transition-state theory on optB88-vdW//r2SCAN+rVV10 run on amorphous HfO2 with 6.7 OH per nm², (cyclopentadienyl)tris(dimethylamido)zirconium adsorbed on a full inhibitor layer of butanethiol (bound by BuSH + OH* → C4H9S* + H2O; 3.3 per nm²), 1.19 nm² cell, gas at 10 Pa (remark: not checked against measurements; one patch of a glass that a learned potential made; with estimated vibrations) finished: log10 θ_mol,eq (fractional, non-reactive) at 250 °C = -5.4
transition-state theory on rev-vdW-DF2//r2SCAN+rVV10 run on amorphous SiO2 with 4.1 OH per nm², reaction O-[C3H9Si]* + Si(NCO)4 → O-Si(NCO)3* + [C3H9Si]NCO at a full inhibitor layer of (dimethylamino)trimethylsilane (bound by SiMe3(NMe2) + H* → SiC3H9* + C2H7N; 2.8 per nm²), less one molecule per cell,, 1.45 nm² cell, gas at 10 Pa (remark: not checked against measurements; one patch of a glass that a learned potential made; the slab has a lower form; with estimated vibrations) finished: log10 of the first-order rate constant for reaction of the adsorbed species, in s⁻¹, at 250 °C = -11.9
transition-state theory on r2SCAN+rVV10 run on clean TiN(100), reaction Mo(cht)(CO)3 → Mo(cht)(CO)2* + CO* (and then CO leaves to the gas; Mo(cht)(CO)3 = tricarbonyl(cycloheptatriene)molybdenum) at a full inhibitor layer of pyridine (bound by pyridine → C5H4N* + ½ H2; 4.5 per nm²), less one molecule per cell,, at a gas pressure of 10 Pa, in a 1.78 nm² simulation cell (remark: not checked against measurements; a spectator ligand has slipped on or left its metal; an unconfirmed saddle; its electronic state is in doubt; with estimated vibrations) finished: log10 of the site-normalized net reaction rate in s⁻¹ at 150 °C, with competing channels neglected = -17.0, log10 of the site-normalized net reaction rate in s⁻¹ at 250 °C, with competing channels neglected = -14.4, log10 of the site-normalized net reaction rate in s⁻¹ at 350 °C, with competing channels neglected = -12.6
r2SCAN+rVV10 run on bare Mo(110), reaction MoCl5 → MoCl4* + Cl* at a full inhibitor layer of benzenethiol (bound by PhSH → C6H5S* + ½ H2; 2.0 per nm²), less one molecule per cell,, 1.54 nm² cell (remark: not checked against measurements) finished: apparent activation energy relative to the separated reactants = -6.95 eV, activation barrier from the adsorbed state = 0.08 eV, reaction energy from the separated reactants to the adsorbed products = -7.10 eV
r2SCAN+rVV10 run on bare Cu(111) surface, HfCl4 adsorbed on a full inhibitor layer of butylsilane (bound by SiH3(nBu) → SiC4H11* + ½ H2; 6.1 per nm²), less one molecule per cell,, A = 1.48 nm² per cell (remark: not checked against measurements) finished: ΔE_ads for the molecularly adsorbed state (negative = stable) = -0.48 eV
r2SCAN+rVV10 run on bare Ru(0001), H2O adsorbed on a full inhibitor layer of 2,2,6,6-tetramethyl-3,5-heptanedione (enol) (bound by Hthd → C11H19O2* + ½ H2; 1.9 per nm²), 1.57 nm² cell (remark: the reference surface relaxed to a lower form) finished: adsorption-induced dipole moment per cell, positive if its positive end points away from the surface = 0.05 e Å, Δφ on adsorption = -0.06 eV, zero-point energy (ZPE) contribution to the adsorption energy = 0.13 eV, adsorption entropy ΔS_ads at 250 °C and 1 bar, harmonic approximation = -161 J/(mol K)
rev-vdW-DF2//r2SCAN+rVV10 run on bare W(110) surface, reaction C6H9* + H2 → BuCCH + H* at a full inhibitor layer of 1-hexyne (bound by BuCCH → C6H9* + ½ H2; 5.4 per nm²), A = 1.48 nm² per cell (remark: r2SCAN+rVV10 missed its lab check on layers' densities and losses) finished: reaction energy from the separated reactants to the adsorbed products = -1.28 eV, ΔE_rxn (separated reactants → separated products) = 2.61 eV, energy of the separated products relative to the separated reactants, with surface annealing = 2.39 eV, energy cost of desorbing the volatile by-product = 3.89 eV
transition-state theory on optB88-vdW//r2SCAN+rVV10 run on a-Al2O3 (7.2 OH/nm²), reaction O-[C4H11Si]* + MoO2Cl2 → O-MoOCl2(O[C4H11Si])* at a full inhibitor layer of butylsilane (bound by SiH3(nBu) + H* → SiC4H11* + H2; 2.7 per nm²), less one molecule per cell,, at a gas pressure of 10 Pa, in a 1.11 nm² simulation cell (remark: not checked against measurements; an unconfirmed saddle; one patch of a glass that a learned potential made; the product can fall back, so it assumes a further step that takes 1 s; the slab has a lower form; the top may be a constrained point on the way into the layer; with estimated vibrations) finished: log10 of the site-normalized net reaction rate in s⁻¹ at 250 °C, with competing channels neglected = -4.4, log10 of the site-normalized net reaction rate in s⁻¹ at 400 °C, with competing channels neglected = -6.6, log10 of the site-normalized net reaction rate in s⁻¹ at 550 °C, with competing channels neglected = -8.0